B₂La₃Pt₇ in R3̄m, rhombohedral was studied in r²SCAN, where its resistivity times mean free path along worst axis equals 26.5 ×10⁻¹⁶ Ω m².
Within r²SCAN, Au₂Ca₃Ga₄ in C2/m, monoclinic is found to have an interband ε2 (3 eV) of 7.4 and an interband ε2 (5 eV) of 6.4.
Within r2SCAN+U, AlH₂KNi₃O₁₂Si₃ in P1, triclinic is found to have a field gradient Vzz (K) of 0.95 ×10²¹ V/m², a field gradient's asymmetry (K) of 0.05, a quadrupole coupling size (K) of 1.38 MHz, a highest NQR line (K) of 0.693 MHz, a field gradient Vzz (Al) of -0.43 ×10²¹ V/m² and a field gradient's asymmetry (Al) of 0.03.
Se₈Ta₄Ti in P6₃/mmc, hexagonal was studied in r²SCAN, where its mean Bader charge (Ti) equals 1.55 e, its mean Bader charge (Ta) equals 1.48 e and its mean Bader charge (Se) equals -0.93 e.
Within r²SCAN, B₅HO₁₀Sr₂ in P2₁/c, monoclinic is found to have a nearest neighbours (H–O) of 0.96 Å, a nearest neighbours (B–O) of 1.33 Å and a nearest neighbours (Sr–O) of 2.52 Å.
Within r²SCAN, CoScSn₄ in I4/mcm, tetragonal is found to have a quadrupole coupling size (Co) of 26.7 MHz, a highest NQR line (Co) of 5.73 MHz, a field gradient Vzz (Sn) of 8.69 ×10²¹ V/m² and a field gradient's asymmetry (Sn) of 0.91.
Within r2SCAN+SOC, CuIn₅S₄Se₄ in P4̄2m, tetragonal is found to have a r2SCAN gap with the coupling of 0.62 eV. As measured, CuIn5S4Se4 (phase not stated) has a band gap of 1.3 eV (film, spray-pyrolysed).
Within HSE06, Ba₂CsO₅Pu in Immm, orthorhombic is found to have a calculated least direct gap of 2.84 eV.